* In2AlGaN4 [Pm]: GLLB-SC hole mass (harmonic mean over directions) 0.472 m_e
* Sr4Ca4Sn3Ge [Pm]: revTPSS hole mass (harmonic mean over directions) 0.351 m_e